Simulation summary

DFT (r2SCAN) gives an In-for-Ti substitution (site 1 of 2) in Ti2NbSi3C6 (P3m1) (1-in-6 replacement) a substitutional energy of 2.3 eV. DFT (r2SCAN) predicts that a Co-for-vanadium substitution (site 1 of 3) in V3TiO6 (R3m) (1-in-9 replacement) (remark: doubtful: the cells may be in different spin or electronic states, so their differences needn't come from the stated change) has a substitutional energy of 2.6 eV. PET-OMat-S (machine-learned potential) gives Si substituting for Ga (9-fold site) in Mg2Ga (P31c) (1 in 18) (remark: doubtful) a substitutional energy of 0.3 eV. MACE-MPA-0 (machine-learned potential) predicts that an Ag-for-Pd substitution in PdZrAs (P6_3/mmc) (1-in-12 replacement) has a substitutional energy of 1.6 eV. DFT (r2SCAN) gives Te substituting for Sb (site 2 of 2) in Y5ScSb6 (C2/m) (1 in 18) a substitutional energy of -0.8 eV. DFT (PBEsol) gives a Co-for-Rh substitution (next to 3 Ir and 9 Rh) in Rh4Ir (R-3m) (1-in-28 replacement) a substitutional energy of 0.3 eV. r2SCAN+rVV10 gives Cu substituting for Au in La2Au (Pnma) (1 in 8) a substitutional energy of 1.5 eV. MS-B86bl gives a Zn-for-Al substitution (next to 6 Al, 3 Hf and 3 Nb) in Al2NbHf3C2 (P3m1) (1-in-8 replacement) (remark: doubtful: it includes the strain energy of another functional's geometry) a substitutional energy of 0.8 eV. DFT (r2SCAN) gives an In-for-Mg substitution in SnLaMg (P6_3/mmc) (1-in-12 replacement) a substitutional energy of 0.1 eV. SOGGA11 gives a Cd-for-Zr substitution in lakargiite (ZrCaO3) (1-in-8 replacement) (remark: doubtful: it includes the strain energy of another functional's geometry) a substitutional energy of 10.9 eV. hybrid DFT (HSE06) gives a Ru-for-In substitution (site 5 of 6) in Al2In6P5Sb3 (Pm) (1-in-12 replacement) a substitutional energy of 1.8 eV. DFT (PBEsol) gives an Au-for-Pd substitution in PtPdCaGe2 (I-4m2) (1-in-5 replacement) a substitutional energy of 0.8 eV.